First-principles data

| Crystal | Symmetry | Theory | Longitudinal acoustic velocity (polycrystalline average) [km s⁻¹] | S-wave velocity of the polycrystalline material [km s⁻¹] | Debye temperature from elastic wave velocities [K] |
|---|---|---|---|---|---|
| BaSr3Ca2S6 | Cm | PBEsol | 5.262 | 3.076 | 343.0 |
| Ti2NbIr9 | P-3m1 | r2SCAN | 5.707 | 3.310 | 448.3 |
| Be2Zn4Se2Te3S | Cm | PBEsol | 4.474 | 2.474 | 290.6 |
| L12 TiZn3 | Pm-3m | PET-OMAD-S (machine-learned potential) | 4.722 | 2.632 | 359.4 |